{"compound": "CF3C(O)CCOH* → CF3C(O)CCO* + H* on Rh(100)", "method": "harmonic transition-state theory on RPBE//rev-vdW-DF2", "log10 kf(200 °C) in s⁻¹": 2.0, "log10 kf(300 °C) in s⁻¹": 4.0, "log10 kf(400 °C) in s⁻¹": 5.5, "log10(k_rev/s⁻¹) at 300 °C, per site at unit coverages": 2.7, "log10 of the probability of reaction per surface impingement from the gas at 300 °C": 0.0}
{"compound": "reaction Ir(MeCp)(cod)* + O* → Ir(cod)* + cyclo[C(CH3)(O)CHCHCHCH]* on Ir(111) precovered with 5.0 O per nm²", "system": "1.61 nm² cell, cod: 1,5-cyclooctadiene", "method": "harmonic transition-state theory on RPBE//rev-vdW-DF2", "remark": "the barrier may be too high, as the path starts above the reactants' lowest state; the path may rise further; only an estimate, as no saddle converged; may be too fast, as any rise to the separated fragments isn't counted", "log10 of the forward rate constant in site⁻¹ s⁻¹ at 200 °C and unit coverages": -16.4, "log10 of the forward rate constant in site⁻¹ s⁻¹ at 300 °C and unit coverages": -11.2, "log10 of the forward rate constant in site⁻¹ s⁻¹ at 400 °C and unit coverages": -7.6}